First-principles data

According to SevenNet-0 (machine-learned potential), In2SrBaO5 (Cc, #9) (uniaxial strain ∥ [100]: +1.5%) has a volume per atom of 17.0 Å³ per atom. At the PBE level, Ga2InAlO6 (Cm, #8) shows a formation energy of -1.98 eV atom⁻¹.